Simulation summary

When the reaction Ru(chd)(CO)3 → Ru(chd)(CO)2* + CO (neutral ligand's displacement; chd = 1,3-cyclohexadiene) on hydroxyl-covered α-Al2O3(0001) surface bearing 15.3 bridging OH groups nm⁻² (in-plane supercell area 1.37 nm²) is calculated with transition-state theory on r2SCAN+rVV10 (remark: not checked against measurements; a higher saddle may lie on the way; a lower path may exist; the saddle may be that of another motion), the log₁₀ of the first-order rate constant for reaction from the adsorbed state, in s⁻¹, at 100 °C is -12.4, the log₁₀ of the first-order rate constant for reaction from the adsorbed state, in s⁻¹, at 200 °C is -6.9, the log₁₀ of the first-order rate constant for reaction from the adsorbed state, in s⁻¹, at 300 °C is -3.3 and the log₁₀ of the first-order rate constant for reaction from the adsorbed state, in s⁻¹, at 400 °C is -0.8.

When the reaction AlMe* → Al* + Me* (further dissociation; following AlMe3 → AlMe2* + Me* and then AlMe2* → AlMe* + Me*; the grafted Al is bonded to four Mo of the surface) on uncovered Mo(110) surface (in-plane supercell area 1.12 nm²) is calculated with transition-state theory on RPBE//r2SCAN+rVV10 (remark: not checked against measurements), the log10 k (k in s⁻¹) at 100 °C is -2.4, the log10 k (k in s⁻¹) at 200 °C is 0.6, the log10 k (k in s⁻¹) at 300 °C is 2.5 and the log10 k (k in s⁻¹) at 400 °C is 3.9.

We ran transition-state theory on ωB97M-V//r2SCAN+rVV10 with a CCSD(T) cluster correction on the reaction H* + Br* → HBr(g) (recombinative desorption) at the two atoms of one dimer (Si-H and Ge-Br) on H/Si(001)-(2×1), H-covered everywhere but the reaction site (in-plane supercell area 2.36 nm²) (remark: r2SCAN+rVV10 missed its lab check on barriers; the products lie above the transition state; the saddle may be that of another motion) and found that its log10 k (k in s⁻¹) at 400 °C is -4.4, its log10 k (k in s⁻¹) at 600 °C is -0.1, its log10 k (k in s⁻¹) at 800 °C is 2.6 and its log10 k (k in s⁻¹) at 1000 °C is 4.5.

When the reaction O-SiH(NMe2)2* + H2O → O-SiH(NMe2)(OH)* + HNMe2 (co-reactant's ligand exchange; following O-H* + SiH(NMe2)3 → O-SiH(NMe2)2* + HNMe2; the grafted Si is bonded to one O of the surface) on amorphous SiO2 surface bearing 4.1 OH groups per nm² (in-plane supercell area 1.45 nm²) is calculated with transition-state theory on ωB97M-V//r2SCAN+rVV10 (remark: r2SCAN+rVV10 missed its lab check on barriers; a higher saddle may lie on the way; one patch of a glass that a learned potential made), the log₁₀ of the first-order rate constant for reaction from the adsorbed state, in s⁻¹, at 300 °C is 9.6 and the log₁₀ of the first-order rate constant for reaction from the adsorbed state, in s⁻¹, at 400 °C is 10.1.

When the reaction H* + H* → H2(g) (recombinative desorption) at the two atoms of one dimer (Si-H and Si-H) on otherwise clean Si(001)-2×1 with one Sb atom in the nearest top site of the same kind that isn't bonded to the site (in-plane supercell area 2.36 nm²) is calculated with transition-state theory on HSE06-D3(BJ)//r2SCAN+rVV10 (remark: r2SCAN+rVV10 missed its lab check on barriers), the log10 k (k in s⁻¹) at 400 °C is -5.1, the log10 k (k in s⁻¹) at 600 °C is -0.8, the log10 k (k in s⁻¹) at 800 °C is 1.9 and the log10 k (k in s⁻¹) at 1000 °C is 3.7.

We ran transition-state theory on HSE06-D3(BJ)//r2SCAN+rVV10 with a ωB97M-V cluster correction on the reaction O-H* + SiH2Cl2 → O-SiH2Cl* + HCl (first ligand exchange) on Si(100)-(2×1) fully terminated by H–Si–Si–OH dimers, all oriented the same way along the row (A_cell = 1.18 nm²) (remark: r2SCAN+rVV10 missed its lab check on barriers) and found that its log10 of the first-order rate constant in s⁻¹ for barrier crossing from the adsorbed state at 300 °C is 7.4 and its log10 of the first-order rate constant in s⁻¹ for barrier crossing from the adsorbed state at 400 °C is 8.1.

We ran transition-state theory on RPBE//r2SCAN+rVV10 on the etch step *RhCl2 + *Cl → RhCl3(g) (the Rh is an adatom, and takes Cl from the terrace) on (111) surface of rhodium carrying 1.0 Cl per nm² on the terrace (0.99 nm² slab cell) (remark: not checked against measurements; a higher saddle may lie on the way; its electronic state is in doubt; r2SCAN+rVV10's magnetism here may be an artefact; the products lie above the transition state) and found that its log10 k for crossing the barrier at 25 °C (k in s⁻¹) is 5.7, its log10 k for crossing the barrier at 250 °C (k in s⁻¹) is 8.7 and its log10 k for crossing the barrier at 600 °C (k in s⁻¹) is 10.3.

When the ligand transfer F* + Si(CH3)4 → CH3* + SiF(CH3)3, which hands CH3 to a top Ti atom (originally bonded to 4 O and 2 F) on fluorinated anatase TiO2(101) at 10.3 F/nm² (1.16 nm² slab cell) is calculated with transition-state theory on r2SCAN+rVV10 (remark: this method missed its lab check on barriers), the log10 of the first-order rate constant in s⁻¹ for reaction of the adsorbed reactant at 150 °C is -11.8, the log10 of the first-order rate constant in s⁻¹ for reaction of the adsorbed reactant at 250 °C is -7.3 and the log10 of the first-order rate constant in s⁻¹ for reaction of the adsorbed reactant at 350 °C is -4.2.